DFT results

CuV5O12 (C2, #5) / HSE06 / calculated bandgap: 1.25 eV
CeIrH4 (C2/c, #15) / HSE06 / calculated bandgap: 2.12 eV
NaMn(CN)3 (R-3, #148) / HSE06 / calculated bandgap: 2.08 eV
Li10N3I (P-6m2, #187) / HSE06 / calculated bandgap: 2.44 eV
Li2BiPaO6 (R-3, #148) / HSE06 / calculated bandgap: 3.27 eV
ScPdPtCu (F-43m, #216) / r²SCAN / calculated bandgap: 0.00 eV
C10H22N4O10 (C2, #5) / HSE06 / calculated bandgap: 4.44 eV
C14H10N4O3 (P-1, #2) / HSE06 / calculated bandgap: 2.24 eV
Ca2ZrVO6 (C2/m, #12) / HSE06 / calculated bandgap: 2.58 eV
Na2TiO3 (C2/c) / HSE06 / calculated bandgap: 5.40 eV
Na3PuCl8 (P2) / HSE06 / calculated bandgap: 2.44 eV
Sr2P2Se6 (P2_1/c, #14) / HSE06 / calculated bandgap: 3.18 eV
Na2CuInF8 (P-1, #2) / HSE06 / calculated bandgap: 3.09 eV
Ba3Ti3O6(BO3)2 (P-62m, #189) / GW (G₀W₀@r²SCAN) / calculated bandgap: 4.14 eV
MgFeB14 (Imma, #74) / HSE06 / calculated bandgap: 1.51 eV
K3NdV2O8 (P21/m) / HSE06 (remark: 4f levels left out) / calculated bandgap: 5.24 eV
Y4SiTe2Se (P2/m) / HSE06 / calculated bandgap: 0.00 eV
Li6MgPb2 (P-3m1, #164) / HSE06 / calculated bandgap: 0.00 eV
Rb4CeU3Te8 (R-3m, #166) / HSE06 / calculated bandgap: 0.94 eV
SrBiO2Br (Cmcm, #63) / HSE06 / calculated bandgap: 4.25 eV
Ba6P3Br2Cl (P-3m1, #164) / HSE06 / calculated bandgap: 1.86 eV
KLi2PaBr8 (C2/m, #12) / HSE06 / calculated bandgap: 2.60 eV
ZrNbIr6 (P4/mmm, #123) / r²SCAN / calculated bandgap: 0.00 eV
Ti10GeBi6 (P-31m, #162) / r²SCAN / calculated bandgap: 0.00 eV